First-principles data

Crystal, Space group, System, Functional, Remark, Result
tetragonal TiTaN₂, I4₁/amd, "Ni diffusion via vacancies, atomically ordered alloy, impurity substituting for nitrogen and paired with a vacant nitrogen site", optB86b-vdW on r2SCAN geometries, not checked against measurements; activation energies built on it missed their lab check, migration barrier (within the (001) plane) 2.78 eV; upper bound on the migration barrier (in all three dimensions) 2.84 eV; top of the highest hop in which the guest moves (above the lowest guest-vacancy pair) 2.38 eV
WN, Pm-3m, Li migration by the interstitial mechanism, r²SCAN, not checked against measurements, migration barrier (in all three dimensions) 7.10 eV; solution energy at the highest saddle (against bulk Li) 5.26 eV
zincblende silicon carbide, -, "interstitial N (Nᵢ) diffusion, path: the lowest for long-range travel, charge +1", GGA-PBEsol, a change of spin could lower the barrier; not checked against measurements, migration barrier 2.20 eV; migration volume (positive if pressure raises the barrier) -1.6 Å³; slope of the migration barrier with tensile biaxial strain in the (001) plane (minimum over orientations) -49 meV/%; slope of the migration barrier with tensile biaxial strain in the (001) plane (maximum over orientations) 185 meV/%; slope of the migration barrier with tensile strain under uniaxial stress along [110] (minimum over orientations) -62 meV/%; slope of the migration barrier with tensile strain under uniaxial stress along [110] (maximum over orientations) 122 meV/%
cubic titanium nitride, Fm-3m, "Si diffusion via vacancies, substitutional on the N site, paired with V_N", HSE06 on r2SCAN geometries, not checked against measurements; a hybrid on so coarse a k-mesh is unreliable in a metal; activation energies built on it missed their lab check, migration barrier (in all three dimensions) 2.73 eV
hexagonal tantalum nitride, P-6m2, interstitial Co (Coᵢ) diffusion, r²SCAN, not checked against measurements, migration barrier (in all three dimensions) 4.33 eV; solution energy at the highest saddle (against bulk Co) 11.12 eV
Ti, P63/mmc, Mn migration by the interstitial mechanism, optB86b-vdW on r2SCAN geometries, not checked against measurements; activation energies built on it missed their lab check, migration barrier (along [001]) 0.15 eV; migration barrier (in all three dimensions) 0.41 eV
aluminum vacancy on the (331) face of fcc aluminum, -, "larger simulation cell, 135 sites, ideal bulk termination", r²SCAN, this method missed its lab check on pure metals' adatoms, migration barrier (along [-110]) 0.56 eV; migration barrier (across [-110]) 1.14 eV
Cu2Al3, P-3m1, Al on Cu's site paired with one Cu vacancy, RPBE, the same calculation in r2SCAN missed its lab check on diffusion in compounds; a lower path may exist, "migration barrier (in the basal plane) 0.63 eV; activation energy of diffusion, formation plus migration (in the basal plane, stoichiometric crystal at 300 °C) 1.79 eV; migration barrier (along c) 1.34 eV; activation energy of diffusion, formation plus migration (along c, stoichiometric crystal at 300 °C) 2.50 eV"
the Al adatom on Al-terminated D022 Al3Ti(103), -, "ideal cut, lowest-energy termination", GGA-PBEsol, the same calculation in r2SCAN missed its lab check on pure metals' adatoms; this ideal face wouldn't be stable in equilibrium, migration barrier (along [010]) 0.74 eV; migration barrier (across [010]) 0.97 eV
orthorhombic scandium monosilicide, Cmcm, Si vacancy defect (Vac_Si), r²SCAN, this method missed its lab check on diffusion in compounds, "migration barrier (along c) 0.69 eV; activation energy of diffusion, formation plus migration (along c, stoichiometric crystal at 300 °C) 2.81 eV"
single vacancy on the (10-11) face of hexagonal close-packed ruthenium, -, "bulk-truncated surface, most stable termination", GGA-PBEsol, the same calculation in r2SCAN missed its lab check on pure metals' adatoms, "migration barrier (along [010]) 1.12 eV; activation energy of diffusion, formation plus migration (along [010]) 2.46 eV; migration barrier (across [010]) 1.50 eV; activation energy of diffusion, formation plus migration (across [010]) 2.84 eV"
diffusion of the interstitial O in bulk CsCl-type RuAl, -, -, GGA-PBEsol, not checked against measurements, migration barrier 1.38 eV
trigonal tantalum hemicarbide, P-3m1, "Co diffusion via vacancies, substitutional on the Ta site, paired with V_Ta", HSE06 on r2SCAN geometries, not checked against measurements; a hybrid on so coarse a k-mesh is unreliable in a metal; activation energies built on it missed their lab check, migration barrier (within the (001) plane) 3.65 eV
single aluminum adatom on the aluminum-terminated (100) face of CsCl-structured NiAl, -, "bulk-truncated surface, most stable termination", GGA-PBEsol, the same calculation in r2SCAN missed its lab check on pure metals' adatoms; this ideal face wouldn't be stable in equilibrium, "migration barrier 1.01 eV; activation energy of diffusion, formation plus migration (stoichiometric crystal at 300 °C) 1.53 eV"
orthorhombic molybdenum mononitride, Pnma, "interstitial Cu (Cuᵢ) diffusion, b < c < a", RPBE on r2SCAN geometries, "not checked against measurements; the perfect host can distort, which makes this less sure", migration barrier (along [010]) 1.53 eV; migration barrier (within the (100) plane) 1.70 eV; migration barrier (in all three dimensions) 2.25 eV; solution energy at the highest saddle (against bulk Cu) 7.89 eV
diffusion of the interstitial H along the (211) twin boundary in θ-CuAl2, -, -, GGA-PBEsol, not checked against measurements, "migration barrier (along [01-1]) 0.45 eV; migration barrier (in the plane, perpendicular to [01-1]) 0.45 eV; migration barrier in the easiest direction minus the bulk's 0.45 eV; migration barrier in the easiest direction minus the bulk's, plus the segregation energy 0.34 eV"
fcc Ir, Fm-3m, "Co migration by the vacancy mechanism, path: the lowest for long-range travel, on Ir's site, paired with a vacancy of Ir", GGA-PBEsol, -, migration barrier 2.31 eV
tetragonal rutile tin dioxide, -, "interstitial Cl (Clᵢ) diffusion, path: the lowest for long-range travel along one line, charge +1", r²SCAN, not checked against measurements, migration barrier 0.58 eV
trigonal ditantalum nitride, P-31m, interstitial Ru (Ruᵢ) diffusion, optB86b-vdW on r2SCAN geometries, "not checked against measurements; a lower, disordered structure isn't counted", migration barrier (within the (001) plane) 0.65 eV; migration barrier (in all three dimensions) 1.53 eV; solution energy at the highest saddle (against bulk Ru) 7.18 eV
Ni adatom on Ni/Si-terminated fluorite NiSi2(110), -, without surface reconstruction, RPBE, the same calculation in r2SCAN missed its lab check on pure metals' adatoms; a lower path may exist; this ideal face wouldn't be stable in equilibrium, migration barrier (across [-110]) 1.31 eV
rocksalt tantalum carbide, Fm-3m, "Vac_C-mediated O_C diffusion, path: the lowest for long-range travel", r²SCAN, not checked against measurements, migration barrier 3.17 eV; migration volume (positive if pressure raises the barrier) 5.7 Å³; slope of the migration barrier with tensile biaxial strain in the (001) plane (minimum over orientations) -257 meV/%; slope of the migration barrier with tensile biaxial strain in the (001) plane (maximum over orientations) -127 meV/%; slope of the migration barrier with tensile strain under uniaxial stress along [100] (minimum over orientations) -144 meV/%; slope of the migration barrier with tensile strain under uniaxial stress along [100] (maximum over orientations) -34 meV/%
V vacancy on Al/V-terminated D022 Al3V(112), -, without surface reconstruction, GGA-PBEsol, the same calculation in r2SCAN missed its lab check on pure metals' adatoms; a lower path may exist; uses lower magnetic states in which it wasn't relaxed; this ideal face wouldn't be stable in equilibrium, migration barrier (along [11-1]) 4.45 eV
orthorhombic zirconium monosilicide, Cmcm, Si vacancy defect (Vac_Si), GGA-PBEsol, the same calculation in r2SCAN missed its lab check on diffusion in compounds, "migration barrier (along a) 3.90 eV; activation energy of diffusion, formation plus migration (along a, stoichiometric crystal at 300 °C) 6.34 eV; migration barrier (along c) 0.72 eV; activation energy of diffusion, formation plus migration (along c, stoichiometric crystal at 300 °C) 3.16 eV"
orthorhombic palladium monosilicide, Pnma, interstitial Si (Siᵢ), GGA-PBEsol, the same calculation in r2SCAN missed its lab check on diffusion in compounds; its lowest form is Si on Pd's site plus Pd interstitial, "migration barrier (along b) 0.75 eV; activation energy of diffusion, formation plus migration (along b, stoichiometric crystal at 300 °C) 3.40 eV; migration barrier counted from the lowest metastable state on its path (along b) 0.17 eV; migration barrier (along c) 0.75 eV; activation energy of diffusion, formation plus migration (along c, stoichiometric crystal at 300 °C) 3.40 eV; migration barrier counted from the lowest metastable state on its path (along c) 0.17 eV"